Computed values

[r2SCAN+rVV10] ullmannite-type NiSbSe: net spin moment = 0.0 μ_B/atom
[r2SCAN+rVV10] Cu2 Te3 [C2/m]: net spin moment = 0.0 μ_B/atom